Calculated properties

SrAs2Se3S in P1, P1 order with 36% unlike pairs | PBEsol+D3(BJ) (remark: doubtful: it includes the strain energy of another functional's geometry) | energy relative to the P1 ordering with 54% unlike pairs 18.83 meV per atom